Simulation summary

With DFT-r2SCAN, we obtain for an O atom (bonded to 1 In and 2 Ga; 3.05 Å from the defect) at an O vacancy (charge +2; the missing O was bonded to 2 In and 1 Ga; nearest metals Ga at 2.4 Å, In at 2.4 Å, In at 2.4 Å, Zn at 3.0 Å and In at 3.6 Å) in amorphous In-Ga-Zn-O (In:Ga:Zn = 1:2:1) (remark: not checked against measurements; a learned potential made the glass; without the cell's charged background, about 0.2 eV higher per unit of positive charge; with the core hole its sign may differ) an O 1s BE shift (initial state only) vs. mean O BE of the defect-free film of 0.04 eV and an O 1s binding energy shift without final-state effects, relative to the same atom in the absence of the defect of 0.25 eV.
Calculations on an O atom (bonded to 1 In and 2 Ga; 2.56 Å from the defect) at interstitial H (charge -1; as H on metal; nearest metals Ga at 1.7 Å, In at 1.9 Å, In at 2.9 Å, In at 3.2 Å and Ga at 3.6 Å) in non-crystalline In-Ga oxide of metal composition In:Ga = 2:1 with DFT-r2SCAN (remark: not checked against measurements; a learned potential made the glass; usually not the lowest form at this charge; without the cell's charged background, about 0.2 eV higher per unit of positive charge; with the core hole its sign may differ) yield an O 1s BE shift (initial state only) vs. mean O BE of the defect-free film of 0.12 eV and an O 1s binding energy shift without final-state effects, relative to the same atom in the absence of the defect of -0.15 eV.